First-principles data

[HISS+SOC] ordered Hf0.25Zr0.75Se2 (R-3m): computed band gap = 1.04 eV
[optB86b-vdW] MoTa4SSe9 (Cm): average DOS within approximately ±0.4 eV of the Fermi level = 0.552 states/eV per atom
[optPBE-vdW] ZnCo2Si (P4/mmm), (1 1 0) surface plane, 11.4 Å slab: work function Φ = 5.02 eV
[r2SCAN meta-GGA] WLuBa2O6 (Fm-3m), (1 1 0) surface plane, 11.7 Å slab: average DOS within approximately ±0.2 eV of the Fermi level = 0.402 states/eV per atom